Computed values

- CsCoO2 in Pna2_1, orthorhombic, element: Co: PBEsol+U+V mean U by linear response 7.33 eV, mean V to the ligands by linear response 1.77 eV, d share of the valence-band top by PBEsol+U+V 17 %
- AgCoCrS3 in P3m1, trigonal, element: Co: PBEsol+U+V mean U by linear response 6.73 eV, mean V to the ligands by linear response 0.62 eV, d share of the valence-band top by PBEsol+U+V 18 %
- BiCuO3 in R3c, rhombohedral, element: Cu: PBEsol+U+V mean U by linear response 9.63 eV, mean V to the ligands by linear response 1.20 eV, d share of the valence-band top by PBEsol+U+V 4 %
- Na2WTcO6 in P21/m, element: Tc: PBEsol+U+V mean U by linear response 5.39 eV, mean V to the ligands by linear response 1.60 eV, d share of the valence-band top by PBEsol+U+V 33 %
- La2ZnNiO5 in Ima2, orthorhombic, element: Ni: PBEsol+U+V mean U by linear response 8.06 eV, mean V to the ligands by linear response 0.75 eV, d share of the valence-band top by PBEsol+U+V 15 %
- La4Cu3MoO12 in R3m, rhombohedral, element: Cu: PBEsol+U+V mean U by linear response 9.16 eV, mean V to the ligands by linear response 1.15 eV, d share of the valence-band top by PBEsol+U+V 7 %
- V2SiO4 in Fd-3m, cubic, element: V: PBEsol+U+V mean U by linear response 6.19 eV, mean V to the ligands by linear response 0.87 eV, d share of the valence-band top by PBEsol+U+V 77 %
- CsFeO2 in I-42d, element: Fe: PBEsol+U+V mean U by linear response 6.60 eV, mean V to the ligands by linear response 1.78 eV, d share of the valence-band top by PBEsol+U+V 13 %
- MgAlCrO4 in Imma, orthorhombic, element: Cr: PBEsol+U+V mean U by linear response 6.22 eV, mean V to the ligands by linear response 0.88 eV, d share of the valence-band top by PBEsol+U+V 15 %
- NiO(OH) in Cm, element: Ni: PBEsol+U+V mean U by linear response 9.51 eV, mean V to the ligands by linear response 1.14 eV, d share of the valence-band top by PBEsol+U+V 13 %
- TlTiCl3 in C2/c, monoclinic, element: Ti: PBEsol+U+V mean U by linear response 4.99 eV, mean V to the ligands by linear response 0.26 eV, d share of the valence-band top by PBEsol+U+V 77 %
- Ni3Cr2O6 in C2/m, monoclinic, element: Cr: PBEsol+U+V mean U by linear response 6.31 eV, mean V to the ligands by linear response 0.92 eV, d share of the valence-band top by PBEsol+U+V 19 %
- KLi2MnF6 in P-1, triclinic, element: Mn: PBEsol+U+V mean U by linear response 5.27 eV, mean V to the ligands by linear response 1.29 eV, d share of the valence-band top by PBEsol+U+V 52 %
- Li4Mn3O8 in F222, orthorhombic, element: Mn: PBEsol+U+V mean U by linear response 7.35 eV, mean V to the ligands by linear response 1.21 eV, d share of the valence-band top by PBEsol+U+V 5 %
- infinite-layer BaFeO2, element: Fe: PBEsol+U+V mean U by linear response 7.04 eV, mean V to the ligands by linear response 1.17 eV, d share of the valence-band top by PBEsol+U+V 15 %
- CuCr3O6 in R3, element: Cu: PBEsol+U+V mean U by linear response 9.07 eV, mean V to the ligands by linear response 1.10 eV, d share of the valence-band top by PBEsol+U+V 22 %
- cobalt(II) orthosilicate (Co2SiO4) in Fd-3m, cubic, element: Co: PBEsol+U+V mean U by linear response 7.39 eV, mean V to the ligands by linear response 0.78 eV, d share of the valence-band top by PBEsol+U+V 13 %
- LiMnCrO4 in Imma, orthorhombic, element: Mn: PBEsol+U+V mean U by linear response 7.28 eV, mean V to the ligands by linear response 1.05 eV, d share of the valence-band top by PBEsol+U+V 18 %
- Cr2TiO4 in Fd-3m, element: Ti: PBEsol+U+V mean U by linear response 5.93 eV, mean V to the ligands by linear response 1.31 eV, d share of the valence-band top by PBEsol+U+V 82 %
- LiVF3 in R-3, rhombohedral, element: V: PBEsol+U+V mean U by linear response 5.73 eV, mean V to the ligands by linear response 1.11 eV, d share of the valence-band top by PBEsol+U+V 85 %
- Ba2TaMoO6 in Fm-3m, cubic, element: Mo: PBEsol+U+V mean U by linear response 4.70 eV, mean V to the ligands by linear response 1.24 eV
- MgCo4F10 in C2, monoclinic, element: Co: PBEsol+U+V mean U by linear response 6.89 eV, mean V to the ligands by linear response 0.95 eV, d share of the valence-band top by PBEsol+U+V 48 %
- CoCrF6 in P21/c, element: Co: PBEsol+U+V mean U by linear response 6.64 eV, mean V to the ligands by linear response 1.33 eV, d share of the valence-band top by PBEsol+U+V 37 %
- NiCoF6 in R-3, element: Co: PBEsol+U+V mean U by linear response 8.01 eV, mean V to the ligands by linear response 1.26 eV, d share of the valence-band top by PBEsol+U+V 9 %